First-principles data

Mg2SeS3 in Pm
functional: r2SCAN meta-GGA
remark: doubtful
harmonic mean of the directional hole effective masses: 0.651 mₑ

Cs2Zn2AsSb in P-6m2
functional: PBE0
calculated band gap E$_g$: 1.02 eV

Ti$_2$ZrMoN$_4$ in P-6m2
functional: DFT (PBEsol)
incompressibility: 287 GPa

CsYS$_2$O$_8$ in P-3m1, keeping the CsScS$_2$O$_8$ lattice
functional: DFT (PBEsol)
lowest optical-branch frequency at the BZ center (negative for an imaginary mode): -106.4 1/cm
mean electronic dielectric constant ε$_∞$: 2.548
polarization-averaged long-wavelength refractive index: 1.596
refractive index difference n$_e$ − n$_o$: -0.001

Hf$_4$GaAlN$_2$ in P-6m2
functional: OFR2
average volume per atom: 15.3 Å3/atom

SrCaPt$_2$Zn in Imm2
functional: r2SCAN+rVV10
average DOS within approximately ±0.2 eV of the Fermi level: 0.401 states/eV per atom

Sr$_2$Ir$_2$GaGe in P4mm
functional: PBEsol+SOC
average DOS within approximately ±0.2 eV of the Fermi level: 0.517 states/eV per atom

Na2PbOTe in P4/mmm
functional: WC
remark: doubtful: the gap is so narrow that the bands may be crossed or inverted
calculated band gap E$_g$: 0.03 eV

Cd$_3$SeC$_3$ in P-6m2
functional: revTPSS
formation energy from the elements: 0.74 eV atom⁻¹

MnOsAl in P4/nmm, +2% uniaxial strain parallel to [100]
functional: DFT (PBEsol)
remark: without LO-TO splitting
maximum zone-center phonon frequency (no LO-TO splitting): 384 1/cm

delta-tungsten monocarbide, +1.6% uniaxial strain parallel to [0001]
functional: rev-vdW-DF2
remark: without LO-TO splitting
maximum zone-center phonon frequency (no LO-TO splitting): 598 1/cm

SrMgS$_2$O$_8$ in R-3, +3% biaxial strain parallel to (0001), zero out-of-plane strain
functional: HSE06 hybrid DFT
calculated band gap E$_g$: 7.64 eV

MgInAlSe$_4$ in I-4, +1.5% biaxial strain parallel to (110), zero out-of-plane strain
functional: r2SCAN meta-GGA
total energy per atom referenced to zero strain: 3.071 meV per atom
avg. in-plane stress (+ = tension): 1.162 GPa

YNbP2 in R-3m
functional: rMS-RPBEl
formation energy from the elements: -1.12 eV atom⁻¹

ordered Ga$_{0.5}$Al$_{0.5}$N in P3m1
functional: DFT (PBEsol)
a: 3.146 angstrom
c: 5.096 angstrom
ρ: 4.741 g cm⁻³
average nearest-neighbor distance: 1.909 angstrom
shortest Al–X distance (X in the first shell): 1.898 angstrom
longest Al–neighbour distance in the first coordination sphere: 1.906 angstrom

GaB$_3$N$_3$P in R3m
functional: PET-OMat-S (machine-learned potential)
remark: without LO-TO splitting
maximum zone-center phonon frequency (no LO-TO splitting): 1157 1/cm

Nb$_3$SeS$_5$ in R3
functional: rev-vdW-DF2
remark: doubtful: it includes the strain energy of another functional's geometry
formation energy from the elements: -1.09 eV atom⁻¹

La$_4$NAsSb$_2$ in P2/m
functional: PET-OMAD-S (machine-learned potential)
incompressibility: 62 GPa

TaNi2B2 in I4/mmm
functional: r2SCAN meta-GGA
ρλ along the c-axis: 5.837 10⁻¹⁶ Ω m²

MgLa$_2$SnO$_6$ in R-3
functional: DFT-LDA
formation energy from the elements: -3.02 eV atom⁻¹

SnPAsO6 in P312
functional: SOGGA
harmonic mean of the directional hole effective masses: 0.542 mₑ
G$_{VRH}$: 62.98 GPa
E$_{Hill}$: 164.3 GPa
C$_{11}$: 310.9 GPa
C$_{12}$: 124.2 GPa

ordered Sc$_{0.8}$Al$_{0.2}$N in I4/m
functional: r2SCAN meta-GGA
Debye temperature derived from elastic moduli: 923.4 K

CsRbS in P42/mmc
functional: DFT (PBEsol)
Debye temperature derived from elastic moduli: 133.6 K

Rb$_2$LiIrI$_6$ in P-3m1
functional: PET-OMAD-S (machine-learned potential)
C$_{44}$: 6.20 GPa
maximum zone-centre phonon frequency ω$_{max}$ of the modelled cell: 233.4 1/cm
Poisson's ratio (Voigt–Reuss–Hill average): 0.192

Rb2AuCuSe2 in C2/m
functional: r2SCAN meta-GGA
shortest Au–X distance (X in the first shell): 2.465 angstrom
longest Au–neighbour distance in the first coordination sphere: 2.631 angstrom

ZnGa2SnN4 in I-42m
functional: r2SCAN meta-GGA
formation energy from the elements: -0.35 eV atom⁻¹

CsMgZnBO$_3$Br$_2$ in R3
functional: mBEEF
harmonic mean of the directional hole effective masses: 3.337 mₑ

MnPd$_5$ in Cmmm
functional: HSE03
magnetic moment per atom: 1.00 μB/atom

Nb$_2$PdSi$_2$ in Immm
functional: PET-OMAD-S (machine-learned potential)
lowest optical-branch frequency at the BZ center (negative for an imaginary mode): 112.1 1/cm

IrSbP in P2$_1$/c, +3% equibiaxial strain in (001)
functional: DFT (PBEsol)
remark: doubtful
mean electronic dielectric constant ε$_∞$: 21.51
polarization-averaged long-wavelength refractive index: 4.638

L12 titanium trialuminide in Pm-3m, -0.5% uniaxial strain parallel to [110]
functional: MEAM (force field)
average volume per atom: 16.4 Å3/atom

Ca$_4$PtPd in C2/m
functional: DFT (PBEsol)
lowest optical-branch frequency at the BZ center (negative for an imaginary mode): 23.52 1/cm